Simulation summary

* MnFeRh₁₄ in P4/mmm: r2SCAN volume 13.7 Å³/atom
* C15H12Cl2N2O2 in P-1: r2SCAN+rVV10 volume 10.3 Å³/atom
* L10 CrPt in P4/mmm: r2SCAN volume 14.3 Å³/atom
* CaRuPdSi₂ in I-4m2: r2SCAN volume 16.9 Å³/atom